Computed values

Ir(CH₂CHCH₂)₃ on Ir(211) with 2.2 preadsorbed CH₂CHCH₂ per nm², periodic surface cell of 1.82 square nanometres
functional: rev-vdW-DF2
remark: this method missed its lab check on clean surfaces
energy of adsorption (negative = exothermic): -2.69 eV
E_ads − E_ads(clean surface), positive if weaker: 2.83 eV

N2H4 adsorbed on Ru(10-15) precovered with 2.2 tmm per nm², 1.35 nm² cell, tmm: trimethylenemethane
functional: optB88-vdW//rev-vdW-DF2
remark: the same calculation in rev-vdW-DF2 missed its lab check on clean surfaces; the layer rearranges into a lower form than its reference; the layer has a lower arrangement that the search missed; the search may have missed a lower arrangement of the layer
energy of adsorption (negative = exothermic): -1.82 eV

SiH4 adsorbed on Si-terminated tetragonal MoSi2(112) precovered with 4.8 Cl per nm², 1.24 nm² cell
functional: optB88-vdW//rev-vdW-DF2
remark: the same calculation in rev-vdW-DF2 missed its lab check on clean surfaces
energy of adsorption (negative = exothermic): -0.28 eV
E_ads − E_ads(clean surface), positive if weaker: -0.01 eV

SiMe3Cl adsorbed on bare Si(111), with adatoms and rest atoms (2×2), coverage 0.65 per nm², intact
functional: HSE06-D3//r2SCAN+rVV10
remark: the same calculation in r2SCAN+rVV10 missed its lab check; at best metastable, as a reacted form is lower in r2SCAN+rVV10
adsorption energy, defined as E(adsorbate/surface) − E(surface) − E(free adsorbate): -0.60 eV

TiBr4 adsorbed on Al-terminated γ-TiAl(110) precovered with 3.7 CH3CH(CH2)CH3 per nm², periodic surface cell of 1.37 square nanometres
functional: r2SCAN+rVV10//rev-vdW-DF2
remark: the same calculation in rev-vdW-DF2 missed its lab check on clean surfaces; the surface itself rearranges; the energy of spin polarization is rev-vdW-DF2's; the program warned about an electronic state; an adsorbed state may be short-lived; may include a further rebuilding of the surface; the slab's lower magnetic state isn't used
energy of adsorption (negative = exothermic): -0.43 eV

GeCl₄ on clean monoclinic HfO₂(1̄11), non-dissociative adsorption, θ = 0.76 nm⁻²
functional: r2SCAN+rVV10
remark: not checked against measurements; at best metastable, as a reacted form is lower in r2SCAN+rVV10
adsorption energy, defined as E(adsorbate/surface) − E(surface) − E(free adsorbate): -1.83 eV

Al-precovered Rh(111) slab (11.4 Al atoms/nm²) with adsorbed Rh(acac)3, 1.57 nm² cell, acac: acetylacetonate
functional: r2SCAN+rVV10//rev-vdW-DF2
remark: the same calculation in rev-vdW-DF2 missed its lab check on clean surfaces; the surface itself rearranges; the layer has a lower arrangement that the search missed; the search may have missed a lower arrangement of the layer; the slab's lower magnetic state isn't used
energy of adsorption (negative = exothermic): -4.16 eV
E_ads − E_ads(clean surface), positive if weaker: -0.89 eV

B₂H₆ on the (111) face of fluorinated bixbyite Y₂O₃ with 3.1 bridging F/nm², non-dissociative adsorption, θ = 0.52 nm⁻²
functional: RPBE-D3//r2SCAN+rVV10
remark: not checked against measurements; at best metastable, as a reacted form is lower in r2SCAN+rVV10
adsorption energy, defined as E(adsorbate/surface) − E(surface) − E(free adsorbate): -0.50 eV

NiCl₂/Si-covered δ-Ni₂Si(100) (b < a < c, Ni-terminated, 13.4 Si/nm²), periodic surface cell of 1.05 square nanometres
functional: r2SCAN+rVV10//rev-vdW-DF2
remark: the same calculation in rev-vdW-DF2 missed its lab check on clean surfaces; the surface itself rearranges; it may split as it lands
energy of adsorption (negative = exothermic): -3.37 eV
E_ads − E_ads(clean surface), positive if weaker: 0.32 eV

aniline adsorbed on bare anatase TiO2(001), non-dissociative adsorption, θ = 0.78 nm⁻²
functional: rev-vdW-DF2//r2SCAN+rVV10
remark: the real surface's reconstruction is left out; the surface is metastable, as it has a lower form; a bond of the surface opens
adsorption energy, defined as E(adsorbate/surface) − E(surface) − E(free adsorbate): -1.72 eV

SiMe2(NMe2)2 adsorbed on hydroxylated β-Ga2O3(010), with 5.8 terminal OH and 5.8 bridging OH per nm², non-dissociative adsorption, θ = 0.73 nm⁻²
functional: HSE06-D3//r2SCAN+rVV10
remark: not checked against measurements
adsorption energy, defined as E(adsorbate/surface) − E(surface) − E(free adsorbate): -1.01 eV

HI adsorbed on Co/Si-terminated CoSi(100) precovered with 6.0 I per nm², 1.17 nm² cell
functional: r2SCAN+rVV10//rev-vdW-DF2
remark: the same calculation in rev-vdW-DF2 missed its lab check on clean surfaces; the slab's lower magnetic state isn't used
energy of adsorption (negative = exothermic): -0.37 eV

Mo(CH2CHCH2)Cp(CO)2 adsorbed on Mo(110) precovered with 9.1 CO per nm², periodic surface cell of 1.75 square nanometres
functional: optB88-vdW//rev-vdW-DF2
remark: the same calculation in rev-vdW-DF2 missed its lab check on clean surfaces
energy of adsorption (negative = exothermic): -2.76 eV

Al(C₂H₅)₃ adsorbed on (111)-oriented, Al/Sc-terminated Al₃Sc after prior adsorption of 5.2 I atoms per nm², periodic surface cell of 1.16 square nanometres
functional: optB88-vdW//rev-vdW-DF2
remark: the same calculation in rev-vdW-DF2 missed its lab check on clean surfaces
energy of adsorption (negative = exothermic): -0.93 eV

HfF3 adsorbed on Hf/N-terminated HfN(100)
functional: optB88-vdW//rev-vdW-DF2
remark: the same calculation in rev-vdW-DF2 missed its lab check
energy of adsorption (negative = exothermic): -3.79 eV
energy of formation from Hf(s), HF(g) and H₂(g): -7.26 eV

EtOH adsorbed on fluorinated bixbyite In2O3(111), with 10.1 F per nm², non-dissociative adsorption, θ = 0.56 nm⁻²
functional: ωB97M-V//r2SCAN+rVV10
remark: not checked against measurements; one of several forms of this termination; a bond of the surface opens
adsorption energy, defined as E(adsorbate/surface) − E(surface) − E(free adsorbate): -1.58 eV

Ru/Si-terminated CsCl-type RuSi(110) precovered with 10.3 Si per nm², with SiI₂ adsorbed, periodic surface cell of 0.97 square nanometres
functional: rev-vdW-DF2
remark: this method missed its lab check on clean surfaces
energy of adsorption (negative = exothermic): -2.77 eV

ZnEt2 adsorbed on fluorinated α-Al2O3(1-102), with 8.2 terminal F and 8.2 bridging F per nm², coverage 0.82 per nm², intact
functional: ωB97M-V//r2SCAN+rVV10
remark: not checked against measurements; the surface is metastable, as it has a lower form; at best metastable, as a reacted form is lower in r2SCAN+rVV10
adsorption energy, defined as E(adsorbate/surface) − E(surface) − E(free adsorbate): -0.52 eV

aniline adsorbed on bare zinc-blende ZnS(110), non-dissociative adsorption, θ = 0.82 nm⁻²
functional: r2SCAN+rVV10
remark: this method missed its lab check
adsorption energy, defined as E(adsorbate/surface) − E(surface) − E(free adsorbate): -1.32 eV

Al(CH₃)ClF adsorbed on the Al/Ru-terminated RuAl(110) surface
functional: optB88-vdW//rev-vdW-DF2
remark: the same calculation in rev-vdW-DF2 missed its lab check
energy of adsorption (negative = exothermic): -1.96 eV
formation energy referenced to solid Al and gas-phase CH₄, HCl, HF and H₂: -4.02 eV

Al-terminated θ-CuAl₂(001) precovered with 1.1 hfac per nm², with Al(C₂H₅)₃ adsorbed, 1.83 nm² cell, hfac: hexafluoroacetylacetonate
functional: optB88-vdW//rev-vdW-DF2
remark: the same calculation in rev-vdW-DF2 missed its lab check on clean surfaces; the surface itself rearranges
energy of adsorption (negative = exothermic): -1.64 eV

SiH₂I₂ on Si-terminated CoSi₂(111) with a preadsorbed CH₂CHCH₂ density of 6.3 × 10¹⁴ cm⁻², periodic surface cell of 1.12 square nanometres
functional: optB88-vdW//rev-vdW-DF2
remark: the same calculation in rev-vdW-DF2 missed its lab check on clean surfaces; the surface itself rearranges; the search may have missed a lower arrangement of the layer
energy of adsorption (negative = exothermic): -0.67 eV
E_ads − E_ads(clean surface), positive if weaker: -0.04 eV

Ni(dmap)2 adsorbed on Al/Ni-terminated NiAl(110) precovered with 4.9 C2H5 per nm², 1.64 nm² cell, dmap: 1-dimethylamino-2-propoxide
functional: rev-vdW-DF2
remark: this method missed its lab check on clean surfaces
energy of adsorption (negative = exothermic): -0.79 eV

Ti(CH₃)Cl₃ on Si-terminated C54 TiSi₂(111) with 8.8 preadsorbed Si atoms per nm², periodic surface cell of 1.36 square nanometres
functional: r2SCAN+rVV10//rev-vdW-DF2
remark: the same calculation in rev-vdW-DF2 missed its lab check on clean surfaces
energy of adsorption (negative = exothermic): -0.49 eV